When the reaction Mg(C5H5)2(g) → MgC5H5* + C5H5* (dissociative adsorption; MgC5H5 goes to the Ga atom and C5H5 to the N atom) at two top atoms that face each other across a trough (bare Ga and bare N) on clean GaN(11-20) (1.14 nm² cell) is calculated with r2SCAN+rVV10 (remark: crowded by its periodic images; the saddle covers only a later part of the step), the d(Mg–Ga) at the TS (bond formed) is 2.93 angstrom, the d(C–N) at the TS (bond formed) is 1.91 angstrom, the TS bond length r(Mg–C), shortest of 5 bonds broken in the reaction is 2.31 angstrom, the TS bond length r(Mg–C), longest of 5 bonds broken in the reaction is 4.45 angstrom and the lower bound on the imaginary vibrational wavenumber of the transition state is 325 1/cm.